Computed values

When PbSi3C3Sn in Pm (under biaxial strain of +2% in the (001) plane, other dimensions fixed) is calculated with r2SCAN+rVV10, the DOS near EF (about ±0.2 eV) is 0.286 states/eV per atom, the energy relative to the unstrained structure is 10.20 meV per atom and the average in-plane stress (σxx + σyy)/2 (tensile > 0) is 4.914 GPa.

We ran MACE-MPA-0 (machine-learned potential) on LiCuHgSnS4 in I-4 and found that its formation energy is -0.52 eV/atom.

We ran SevenNet-0 (machine-learned potential) on Na3TaSeS3 in Cm and found that its formation energy is -1.09 eV/atom.

When La3TlZn2 in P-3m1 is calculated with DFT-r2SCAN, the calculated density is 7.354 g cm⁻³, the mean nearest-neighbor separation is 3.270 Å, the a is 5.413 Å, the length of lattice vector c is 6.691 Å, the average bond length from Tl to its 8 closest atoms is 3.359 Å and the average bond length from Zn to its 8 closest atoms is 3.310 Å.

We ran PET-MAD-S 1.6 (machine-learned potential) on TaWGe2Si2 in C2/m and found that its lowest zone-centre optic mode frequency (negative when imaginary) is 136.5 cm⁻¹.

When B3As2Sb in I-4m2 (under an applied pressure of 5 GPa) is calculated with PET-OMat-S (machine-learned potential), the volume is 14.8 Å^3/atom.

When VCo2Zn in P4/mmm (shear strain of +1.5% between the [110] and [001] directions) is calculated with DFT-PBEsol, the lowest zone-centre optic mode frequency (negative when imaginary) is 177.9 cm⁻¹.

When Ti2Nb2Ru in R-3m is calculated with DFT-r2SCAN (remark: doubtful: the cell and its end members may not have kept one structure), the mixing enthalpy with respect to R-3m Ti4Ru and R-3m Nb4Ru is 57.02 meV per atom.